DFT results

Task: estimate the r2SCAN meta-GGA result for CdZnGe2As4 (space group I-4).
Answer: heat of formation -0.2 eV per atom